First-principles data

Ga2O3 glass, reaction Ga-O + H2O → Ga-OH + H-O of one molecule with one Ga-O bond, at one 1.89 Å bond picked for a low transition state, with the attacked Ga bonded to 5 O, and the leaving O to 3 Ga at angles of 103° and 118° to the bond, at the transition state by r2SCAN+rVV10 (remark: a learned potential made the glass) → leaving-group distance d(Ga–O_lg) at the attacked Ga 3.24 angstrom, separation between the Ga under attack and the incoming molecule's O 1.88 angstrom, O(molecule)–H(transferred) distance 1.19 angstrom, distance between the leaving O and the transferred H 1.19 angstrom